- Ga₂ZnDy₂O₇ in Pnnm: r2SCAN meta-GGA theoretical density 7.25 g/cm³, energy above the lowest-energy combination of other phases 47 meV per atom
- Al₂₄Pt₉Y₄(010) slab in Amm2: r2SCAN meta-GGA surface energy σ 1.62 J/m2
- D019 Fe₃Ge: r2SCAN meta-GGA shear modulus 57 GPa, elastic modulus (E) 151 GPa
- Ti₃CuBiSr₃O₁₂ in R3c: r2SCAN meta-GGA theoretical density 6.03 g/cm³, energy above the lowest-energy combination of other phases 46 meV per atom, crystal binding energy relative to isolated atoms 5.78 eV atom⁻¹
- In₁₀MgSe₁₆ in P4̄m2, neutral Vac_In: r2SCAN+rVV10 vacancy-induced Δμ_tot 1 μ_B
- MoZnN₂ in P6₃mc: HSE06 hybrid DFT calculated band gap 0.55 eV
- CaSrNF in Pmmn: HSE06 hybrid DFT calculated band gap 2.57 eV
- RaCd2As2 in P-3m1: r2SCAN+rVV10 net magnetization 0.00 Bohr magnetons per atom
- Ni3BeSi2 in P212121: r2SCAN meta-GGA mean atomic volume 10.3 A^3/atom
- Al₄Ga₂O₉ in P3c1: DD-RSH-CAM with spin-orbit coupling calculated DD-RSH-CAM E_g(min. direct) − E_g(fundamental) 0.05 eV
- CrZn₂₆O₂₇ in Fm3̄m: r2SCANh theoretical density 6.91 g/cm³, energy above the lowest-energy combination of other phases 124 meV per atom
- AlZnCd₈Ag₁₅Ge₇Se₃₂ in P1: HSEsol theoretical density 5.71 g/cm³, energy above the lowest-energy combination of other phases 22 meV per atom
- Ir₂Mo in P2₁/m: r2SCAN meta-GGA shear modulus 208 GPa, elastic modulus (E) 522 GPa
- BiRuS in P21/c, (010) surface: r2SCAN meta-GGA surface energy σ 0.92 J/m2
- Sr₆YAlB₆O₁₈ in R3̄: r2SCAN+U ΔSCF, scaled to measurement predicted lowest Ce³⁺ 4f → 5d excitation energy 3.55 eV
- antiperovskite Sc3InN in Pm-3m: r2SCAN meta-GGA shear modulus 89.2 GPa, elastic modulus (E) 212 GPa